## defect chalcopyrite HgGa2S4 in I-4
HSE06 results
theoretical min. direct gap: 2.70 eV
experiment: smallest direct gap 2.84 eV

## Ca2ZnIrO6 (011) in P2_1/c, #14
r2SCAN results
ionization energy: 4.8 eV